We ran r2SCAN+rVV10 on one CH4 molecule in organosilicate glass (SiCOH) with CH2 as a quarter of its bridges (modelled as Si32C16O48H32) (at one cell's bottleneck, in a ring of 8 Si, 2 C and 6 O atoms, centred 1.49 Å from the nearest atom of the undisturbed glass, closest contact H to H 2.07 Å, at the transition state) (remark: the glass is a bond-switching model) and found that its harmonic wavenumber of the guest with the glass held still (13th highest mode) is 210 cm-1 and its harmonic wavenumber of the guest with the glass held still (14th highest mode) is 200 cm-1. We ran r2SCAN+rVV10 on one triplet O2 molecule in amorphous SiOCN with 11% H (modelled as Si40O40N18C10H14) (at one cell's lowest site, centred 2.8 Å from the nearest atom of the undisturbed glass, closest contact O to H 2.66 Å, at rest) (remark: the glass is a bond-switching model; the search can miss sites where the gas takes an electron or reacts) and found that its harmonic wavenumber of the guest with the glass held still (highest mode) is 1630 cm-1, its harmonic wavenumber of the guest with the glass held still (2nd highest mode) is 80 cm-1, its harmonic wavenumber of the guest with the glass held still (3rd highest mode) is 80 cm-1, its harmonic wavenumber of the guest with the glass held still (4th highest mode) is 70 cm-1 and its harmonic wavenumber of the guest with the glass held still (5th highest mode) is 50 cm-1. When one NH3 molecule in amorphous SiO2 (low density) (transition state at a single cell's bottleneck: centre to nearest atom of the empty glass 2.26 Å, ring composition 9 Si and 9 O, shortest guest–glass separation H···O 2.16 Å) is calculated with r2SCAN+rVV10 (remark: the glass is a bond-switching model; a lower path may be missing), the harmonic wavenumber of the guest with the glass held still (7th highest mode) is 390 cm-1, the harmonic wavenumber of the guest with the glass held still (8th highest mode) is 360 cm-1, the harmonic wavenumber of the guest with the glass held still (9th highest mode) is 310 cm-1, the harmonic wavenumber of the guest with the glass held still (10th highest mode) is 230 cm-1 and the harmonic wavenumber of the guest with the glass held still (11th highest mode) is 190 cm-1. We ran r2SCAN+rVV10 on one H2O molecule in Si27C18O45H54 model of organosilicate glass (SiCOH) with a methyl-to-silicon ratio of 2:3 (at the transition state in the bottleneck of one cell, centered 2.37 Å from the nearest atom of the unperturbed glass, shortest contact H···H 2.08 Å) (remark: the glass is a bond-switching model; a lower path may be missing) and found that its harmonic wavenumber of the guest with the glass held still (highest mode) is 3880 cm-1, its harmonic wavenumber of the guest with the glass held still (2nd highest mode) is 3770 cm-1, its harmonic wavenumber of the guest with the glass held still (3rd highest mode) is 1580 cm-1, its harmonic wavenumber of the guest with the glass held still (4th highest mode) is 260 cm-1, its harmonic wavenumber of the guest with the glass held still (5th highest mode) is 200 cm-1 and its harmonic wavenumber of the guest with the glass held still (6th highest mode) is 140 cm-1. When one NH3 molecule in hydrogenated amorphous carbon (a-C:H, 36 at.% H, C96H54 cell) (static geometry at the minimum-energy site of one simulation cell, centre 2.67 Å from the closest atom of the guest-free glass, closest contact H···H = 2.36 Å) is calculated with r2SCAN+rVV10 (remark: the glass is a bond-switching model; for the intact gas, which may also react with the glass), the harmonic wavenumber of the guest with the glass held still (7th highest mode) is 240 cm-1, the harmonic wavenumber of the guest with the glass held still (8th highest mode) is 220 cm-1, the harmonic wavenumber of the guest with the glass held still (9th highest mode) is 170 cm-1, the harmonic wavenumber of the guest with the glass held still (10th highest mode) is 110 cm-1, the harmonic wavenumber of the guest with the glass held still (11th highest mode) is 80 cm-1 and the harmonic wavenumber of the guest with the glass held still (12th highest mode) is 60 cm-1. When one CO2 molecule in low-k organosilicate glass (SiCOH) with a 1:1 CH3:Si ratio (Si22C22O33H66 supercell) (most stable site in a single supercell, center 2.13 Å from the nearest unperturbed host atom, shortest guest–host distance d(C–H) = 2.56 Å, static) is calculated with r2SCAN+rVV10 (remark: the glass is a bond-switching model), the harmonic wavenumber of the guest with the glass held still (highest mode) is 2410 cm-1, the harmonic wavenumber of the guest with the glass held still (2nd highest mode) is 1350 cm-1, the harmonic wavenumber of the guest with the glass held still (3rd highest mode) is 630 cm-1, the harmonic wavenumber of the guest with the glass held still (4th highest mode) is 620 cm-1, the harmonic wavenumber of the guest with the glass held still (5th highest mode) is 140 cm-1 and the harmonic wavenumber of the guest with the glass held still (6th highest mode) is 120 cm-1. When one Cl2 molecule in hydrogenated amorphous silicon carbonitride (SiCN:H) with 39% H (modelled as Si36N22C28H54) (at one cell's lowest site, centred 1.72 Å from the nearest atom of the undisturbed glass, closest contact Cl to N 2.32 Å, at rest) is calculated with r2SCAN+rVV10 (remark: the glass is a bond-switching model; for the intact gas, which may also react with the glass), the harmonic wavenumber of the guest with the glass held still (highest mode) is 320 cm-1, the harmonic wavenumber of the guest with the glass held still (2nd highest mode) is 200 cm-1, the harmonic wavenumber of the guest with the glass held still (3rd highest mode) is 170 cm-1, the harmonic wavenumber of the guest with the glass held still (4th highest mode) is 130 cm-1, the harmonic wavenumber of the guest with the glass held still (5th highest mode) is 110 cm-1 and the harmonic wavenumber of the guest with the glass held still (6th highest mode) is 60 cm-1. When one CO molecule in amorphous silicon oxycarbide with 9% C and no H (modelled as Si42C10O64) (at one cell's lowest site, centred 3.23 Å from the nearest atom of the undisturbed glass, closest contact C to O 3.12 Å, at rest) is calculated with r2SCAN+rVV10 (remark: the glass is a bond-switching model; for the intact gas, which may also react with the glass), the harmonic wavenumber of the guest with the glass held still (highest mode) is 2190 cm-1, the harmonic wavenumber of the guest with the glass held still (2nd highest mode) is 120 cm-1, the harmonic wavenumber of the guest with the glass held still (3rd highest mode) is 90 cm-1, the harmonic wavenumber of the guest with the glass held still (4th highest mode) is 70 cm-1 and the harmonic wavenumber of the guest with the glass held still (5th highest mode) is 60 cm-1. We ran r2SCAN+rVV10 on one Ar atom in SiOₓ glass (x = 1.75, simulated as Si40O70) (most stable site in a single supercell, center 3.44 Å from the nearest unperturbed host atom, shortest guest–host distance d(Ar–O) = 3.44 Å, static) (remark: the glass is a bond-switching model) and found that its harmonic wavenumber of the guest with the glass held still (highest mode) is 50 cm-1, its harmonic wavenumber of the guest with the glass held still (2nd highest mode) is 40 cm-1 and its harmonic wavenumber of the guest with the glass held still (3rd highest mode) is 20 cm-1. We ran r2SCAN+rVV10 on one Kr atom in non-crystalline SiBCN with 8 atom % H (represented by Si28B24N54C8H10) (most stable site in a single supercell, center 3.1 Å from the nearest unperturbed host atom, shortest guest–host distance d(Kr–H) = 3.17 Å, static) (remark: the glass is a bond-switching model; bonds of the glass change; counted from a lower form of the glass) and found that its harmonic wavenumber of the guest with the glass held still (highest mode) is 90 cm-1, its harmonic wavenumber of the guest with the glass held still (2nd highest mode) is 70 cm-1 and its harmonic wavenumber of the guest with the glass held still (3rd highest mode) is 40 cm-1.